amorphous indium hafnium oxide (In:Hf = 5:1 in atomic ratio) with interstitial hydrogen, 155-atom supercell, sample 6 | r2SCAN meta-GGA (remark: a learned potential made the glass; not checked against measurements) | mean energy over all O sites relative to the most stable form found, charge +1 1.14 eV | standard deviation of the O-site energies, all sites, +1 charge state 0.38 eV